Simulation summary

Compound  Symmetry  System  Functional  Volume change [%]
Fe2Co2N  P4/mmm  at 10 GPa  PBE  -4.337
2H-aluminum phosphide  -  at 1 GPa  PBEsol  -1.119
In2GaAlS6  P-6m2  at 4 GPa  PBEsol  -4.274
Ca2ZrSnO6  P4/mmm  at 7.5 GPa  PBE  -4.344
TiWGe  P-62m  at 12 GPa  r2SCAN  -5.351
TaVSe5  I4mm  at 1.5 GPa  PBE  -4.218
gray antimony (Sb)  -  at 8 GPa  PBE  -14.34
CuO  P63/mmc  at 1.5 GPa  PBE+D3(BJ)  -3.554
CaOsO2Se  P4/mmm  at 9 GPa  PBE  -7.965
LuBiTi2O6  P4/mmm  at 2 GPa  LDA  -0.973
RuCoSi4  R-3m  at 16 GPa  PBEsol  -6.901
K3NaCr2O8  P-3m1  at 3 GPa  r2SCAN  -6.905
AlB7P8  P-6m2  at 4.5 GPa  PBE+D3(BJ)  -9.959
wurtzite boron nitride  -  at 4 GPa  PBE  -1.048
YCoGa5  P4/mmm  at 6 GPa  PBE  -5.895
2H-LiNbS2  P63/mmc  at 2 GPa  PBE  -2.330
GeSb2S4  R3m  at 3 GPa  rVV10  -6.229
CoAg2Al  P3m1  at 15 GPa  PBEsol  -8.825
Ti2CO2  I-4m2  at 2 GPa  PBE  -9.091
Ta3Re7  P3m1  at 4 GPa  PBEsol  -1.234
TiTa2Co9  P4/mmm  at 10 GPa  PBEsol  -3.465
IrCoNiSi6  I4mm  at 6 GPa  PBE  -3.413
HfTiO4  P-4m2  at 20 GPa  PBE  -9.195
PtCoO2  R-3m  at 1.5 GPa  PBEsol  -0.562